Simulation summary

At the r²SCAN+rVV10 level, a film of tetragonal VNi3(001) on HfO2(001) (Pbca) (remark: this method failed a lab check: work of separation) shows a work of separation of 3.07 J/m².
According to r²SCAN+rVV10, a film of Na(110) on NiSi(011) has a work of separation of 1.53 J/m², a work of adhesion (at most twice the metal's surface energy) of 0.53 J/m², a contact angle of 0 degrees and a spacing of 1.83 Å.
According to r²SCAN+rVV10, I4/mmm MoSi2(001) on Im-3m Fe(100) has a work of separation of 4.17 J/m², a shortest distance across of 2.23 Å and a contact potential of 0.77 eV.
According to r²SCAN+rVV10, a film of TiAl(101) on Zr-terminated SrZrO3(010) (remark: this method failed a lab check: a work of adhesion's change between two substrates) has a work of separation of 1.57 J/m², a work of adhesion (at most twice the metal's surface energy) of 1.57 J/m² and a contact angle of 103 degrees.